Calculated properties

| compound | symmetry | theory | bulk modulus B [GPa] |
|---|---|---|---|
| (As<sub>3</sub>S<sub>4</sub>)(AsF<sub>6</sub>) | No. 57 | r2SCAN+rVV10 | 16 |
| YMg<sub>2</sub>Rh<sub>3</sub> | No. 164 | DFT (r2SCAN) | 121 |
| ThCd3 | P63/mmc | DFT (r2SCAN) | 73 |
| Cu<sub>7</sub>Ag | No. 47 | DFT (r2SCAN) | 151 |
| CsLaP<sub>2</sub>S<sub>6</sub> | No. 14 | DFT (r2SCAN) | 22 |
| La<sub>4</sub>RhSi<sub>5</sub>O<sub>18</sub> | No. 1 | DFT (r2SCAN) | 80 |
| HgSb<sub>2</sub>O<sub>6</sub> | No. 162 | DFT (r2SCAN) | 123 |
| Zr<sub>3</sub>GeAs<sub>5</sub> | No. 6 | DFT (r2SCAN) | 117 |